Simulation summary

1. CH3CH2C on δ-Ni2Si(100), Ni-terminated, in the b < a < c axis setting: r²SCAN+rVV10//rev-vdW-DF2 (remark: the same calculation in rev-vdW-DF2 missed its lab check) formation energy (against CH4(g) and H2(g)) 2.62 eV
2. Al(C2H5)3I adsorbed on Al-terminated θ-CuAl2(001): RPBE//rev-vdW-DF2 (remark: the same calculation in rev-vdW-DF2 missed its lab check) formation energy (against Al(s), CH4(g), HI(g) and H2(g)) 3.52 eV
3. F interstitial in low-density amorphous InGaZnO4 (4.75 g/cm³), fluoride when the charge is -1, with F bonds of 2.19 Å to Zn, 2.22 Å to In and 2.37 Å to a second Zn, Fermi level at the CB minimum, μ_F taken from ½F2: HISS (remark: a learned potential made the glass; not checked against measurements; one site in one model) formation energy (charge -1) -3.88 eV
4. tmm adsorbed on N-terminated ε-TaN(10-11), tmm: trimethylenemethane: optB88-vdW//rev-vdW-DF2 (remark: the same calculation in rev-vdW-DF2 missed its lab check) formation energy (against CH4(g) and H2(g)) 1.78 eV
5. atomic H adsorbed on Ru(0001) precovered with 1.9 chd per nm², 1.59 nm² cell, chd: 1,3-cyclohexadiene: RPBE//rev-vdW-DF2 (remark: the same calculation in rev-vdW-DF2 missed its lab check on clean surfaces) formation energy (against H2(g)) -0.51 eV
6. SiHF2 adsorbate on Ir(111): r²SCAN+rVV10//rev-vdW-DF2 (remark: the same calculation in rev-vdW-DF2 missed its lab check) formation energy (against HF(g), SiH4(g) and H2(g)) -4.10 eV
7. CH2C(CH2)NCHCH on (010)-oriented NiSi with a mixed Ni/Si terminating layer (crystal axes chosen so that b < a < c): optB88-vdW//rev-vdW-DF2 (remark: the same calculation in rev-vdW-DF2 missed its lab check) formation energy (against CH4(g), NH3(g) and H2(g)) 4.08 eV
8. surface-bound SiN on PtSi (011) in the b < a < c axis setting, Si-terminated: r²SCAN+rVV10//rev-vdW-DF2 (remark: the same calculation in rev-vdW-DF2 missed its lab check) formation energy (against NH3(g), SiH4(g) and H2(g)) 0.64 eV
9. Hf(NH3) adsorbed on Hf/N-terminated HfN(100): r²SCAN+rVV10//rev-vdW-DF2 (remark: the same calculation in rev-vdW-DF2 missed its lab check; the program warned about an electronic state) formation energy (against Hf(s) and NH3(g)) 1.02 eV
10. NH on Al-terminated gamma-TiAl(110): r²SCAN+rVV10//rev-vdW-DF2 (remark: the same calculation in rev-vdW-DF2 missed its lab check; the slab's lower magnetic state isn't used) formation energy (against NH3(g) and H2(g)) -1.08 eV
11. CHCHC/C49-TiSi2(021) (Si-terminated, a < c < b): RPBE//rev-vdW-DF2 (remark: the same calculation in rev-vdW-DF2 missed its lab check) formation energy (against CH4(g) and H2(g)) 4.10 eV
12. N on O's site in amorphous In-Ga oxide (In:Ga = 1:5), at an O site originally bonded to Ga at 1.83 Å, Ga at 1.95 Å, Ga at 1.95 Å, Fermi level at the conduction band minimum, against ½N2 and ½O2: r²SCAN (remark: a learned potential made the glass; not checked against measurements, and a related check on crystals missed; one site in one model) formation energy (charge +1) 5.40 eV, formation energy (charge -1) 4.31 eV